First-principles data

| crystal | space group | system | functional | remark | result |
|---|---|---|---|---|---|
| triclinic Cl₅CoFSn | #1 | - | HSE06 hybrid DFT | doubtful: it includes the strain energy of another functional's geometry | formation enthalpy -1.22 eV/atom |
| trigonal Ba₃Se₂Te | #164 | - | GGA-PBEsol | - | mass density 5.184 g cm⁻³; avg. NN distance rNN 3.317 Å; unit-cell edge length a 4.717 Å; cell length c 11.60 Å; average of the 6 shortest interatomic distances from the Ba site 3.341 Å |
| CuSc2O | R3m | +3% biaxial strain in the (0001) plane | HSE06 hybrid DFT | without LO-TO splitting | ω_max(Γ) 315 cm^-1 |
| NaLa2RuO6 | C2/m | - | LAK | not the ground state | net spin moment 0.30 μ_B/atom |